Computed values

1. In7N3P3As (No. 8), Pb_In (site 3 of 7), site fraction 1/14: DFT-PBEsol (remark: doubtful: it relaxed to a cell whose proportions differ from the given one's by over 8%) N(E) within ~0.4 eV of EF 0.138 states/eV per atom
2. Sc3AsTe3 (No. 11): DFT-PBEsol N(E) within ~0.4 eV of EF 0.255 states/eV per atom
3. NiCd3 (No. 221), Au_Cd, x_Au = 8.33%: DFT-PBEsol N(E) within ~0.4 eV of EF 0.452 states/eV per atom
4. Ti2Mn2Ir2ZnAl (No. 115): DFT-r2SCAN (remark: doubtful) N(E) within ~0.4 eV of EF 0.726 states/eV per atom, spin polarization near the Fermi level -26.90 %, maximum site-projected spin moment 3.659 μB
5. RbAmCO5 (No. 194), neutral v_O (3-fold site), calculated in a cell of 48 atoms: DFT-PBEsol (remark: doubtful) N(E) within ~0.4 eV of EF 0.441 states/eV per atom, spin polarization near the Fermi level 100 %
6. TiMo3Te8 (No. 25), neutral v_Mo (site 3 of 3), calculated in a cell of 24 atoms: r²SCAN+rVV10+SOC N(E) within ~0.4 eV of EF 0.401 states/eV per atom
7. Sr2Ca2Pt2Pd (R3m): DFT-PBEsol N(E) within ~0.4 eV of EF 0.314 states/eV per atom, shear modulus (VRH average) 21.71 GPa, Young's modulus E in the Hill approximation 57.09 GPa, largest normal-mode wavenumber at the simulation cell's Brillouin-zone center 185.6 cm-1, ΔH_mix relative to Ca4Pt2Pd (R-3m) and Sr4Pt2Pd (R-3m) 20.86 meV/atom, νH 0.315
8. Al4N3P (No. 156), Te_P, site fraction 1/4: DFT (LDA) N(E) within ~0.4 eV of EF 0.107 states/eV per atom
9. La4IrSe2S (No. 10), neutral v_Ir, calculated in a cell of 32 atoms: r²SCAN+D3(BJ)-ATM N(E) within ~0.4 eV of EF 0.672 states/eV per atom
10. Sc2Sn3Bi (No. 141), Sb_Sn (next to 2 Bi, 6 Sc and 4 Sn), site fraction 1/12: r²SCAN+rVV10+SOC N(E) within ~0.4 eV of EF 0.416 states/eV per atom
11. Sn5Ge8Si (No. 8), neutral v_Ge (site 6 of 8), calculated in a cell of 42 atoms: DFT-HSE06 N(E) within ~0.4 eV of EF 0.143 states/eV per atom
12. NbWPd2Si2 (No. 11): vdW-DF-cx N(E) within ~0.4 eV of EF 0.479 states/eV per atom
13. ScSe5 (No. 63): HSE06+D3(BJ) (remark: doubtful) N(E) within ~0.4 eV of EF 0.211 states/eV per atom
14. Hf3Ti3Ge2Si (No. 157), neutral v_Ti, calculated in a cell of 27 atoms: DFT-PBEsol N(E) within ~0.4 eV of EF 0.794 states/eV per atom
15. Ta2MoSi2C5 (No. 156), neutral v_Si (site 2 of 2), calculated in a cell of 40 atoms: r²SCAN+SOC N(E) within ~0.4 eV of EF 0.403 states/eV per atom
16. TiVRuSi2 (Pmc21): DFT-r2SCAN N(E) within ~0.4 eV of EF 0.748 states/eV per atom
17. Ti5Rh3 (P4/mmm), Ta substituting for Ti (site 1 of 3), 1 in 20: r²SCAN+SOC N(E) within ~0.4 eV of EF 0.796 states/eV per atom
18. AlB2N2P (No. 156), Si_N (site 2 of 4), x_Si = 25%: MGGAC N(E) within ~0.4 eV of EF 0.104 states/eV per atom
19. Ba2Ag4Zn3Ga (No. 21): DFT-r2SCAN N(E) within ~0.4 eV of EF 0.489 states/eV per atom
20. HfTaNb6 (No. 38), neutral v_Nb (site 4 of 4), calculated in a cell of 32 atoms: DFT-r2SCAN N(E) within ~0.4 eV of EF 1.276 states/eV per atom
21. TiNbMo2 (P4/mmm), Ag substituting for Mo, 1 in 16: DFT-PBEsol N(E) within ~0.4 eV of EF 1.040 states/eV per atom
22. Sr2MgAg (No. 225), La_Sr, site fraction 1/16: rMS-RPBEl N(E) within ~0.4 eV of EF 0.832 states/eV per atom
23. Ba2EuNbO6 (I4/m): MS-PBEl (remark: doubtful: the cells may be in different spin or electronic states, so their differences needn't come from the stated change) N(E) within ~0.4 eV of EF 0.329 states/eV per atom
24. YRh3Cu2 (No. 191): DFT-PBEsol N(E) within ~0.4 eV of EF 0.914 states/eV per atom